Calculations on rhombohedral LaIrAs₂ (R3̄m) with TM yield a cell volume per atom of 20.0 Å^3/atom.
Calculations on trigonal W₂CuCS₂ (P3m1) (at the lattice parameters of Nb₂CuCS₂) with PBEsol yield an electronic density of states near the Fermi level (within about 0.2 eV) of 0.371 states/eV per atom, a directionally averaged bare plasma frequency of 3.332 eV, a Drude ħω_p (ab-plane component) of 3.958 eV, an intraband plasma frequency ω_p (E ∥ c) of 1.405 eV, a ρ_0λ averaged over transport directions of 19.90 10⁻¹⁶ Ω m² and a basal-plane ρλ of 14.23 10⁻¹⁶ Ω m².
With PBEsol, we obtain for NiAs-type MgTe (P6₃/mmc) (+1.5% biaxial strain parallel to (0001), zero out-of-plane strain) an E_strained − E_unstrained of 4.174 meV per atom and an average in-plane stress (tensile positive) of 1.675 GPa.
Calculations on monoclinic In₃AlBi₄ (Pm) (at the lattice parameters of In₃AlSb₄) with HLE17 yield a calculated bandgap energy of 0.00 eV.
With LDA, we obtain for rhombohedral Sc₄PdNi₂Cu (R3̄m) (shear strain of +3% between the [0001] and [11̄00] directions) an electronic density of states near the Fermi level (within about 0.2 eV) of 0.690 states/eV per atom.
With r²SCAN, we obtain for cubic K₂TaBiO₆ (Fm3̄m) a ΔE_f of -2.10 eV per atom.
Calculations on ScGaWO6 (P-31c) with HSE06 yield a ρ of 6.748 g/cm3, an avg. NN distance r_NN of 1.943 Å, a unit-cell edge length a of 5.099 Å, a lattice parameter c of 8.621 Å and an average Ga-site bond length (6 nearest neighbors) of 2.032 Å.
Calculations on monoclinic Sr₂Au₄ZnAgAl₄ (C2/m) (at 0.5 GPa) with PBEsol yield a minimum optical phonon frequency ω_min at the Γ point (imaginary modes negative) of 43.94 cm^-1.
As measured, ZnTe (F-43m) has a formation enthalpy of -117.6 kJ/mol. With PBEsol, we obtain for ZnTe (P6422) a ΔE_f of -0.27 eV per atom.
With M06-SX, we obtain for tetragonal Sc₂InAlN₄ (P4mm) a calculated bandgap energy of 1.61 eV.
With PBEsol, we obtain for tetragonal CdZnPb₂Sb₄ (I4̄) (remark: without LO-TO splitting) an ω_max(Γ) of 187 cm^-1.
Calculations on monoclinic Al₅P₃As₂ (Cm) with LDA yield a cell volume per atom of 20.9 Å^3/atom.
With TASK, we obtain for C54 TiSi₂ an electronic density of states near the Fermi level (within about 0.2 eV) of 0.319 states/eV per atom.
Calculations on YAgS2 (P-3m1) with PBEsol yield a ΔE_f of -1.34 eV per atom.
With HSE06, we obtain for rhombohedral CsRbSn₂O₃ (R3̄m) (biaxially strained by -1.6% in the (101̄0) plane) a minimum optical phonon frequency ω_min at the Γ point (imaginary modes negative) of 47.62 cm^-1.
With r²SCAN+D3(BJ), we obtain for rhombohedral ZnSiS₃ (R3̄) a cell volume per atom of 17.7 Å^3/atom.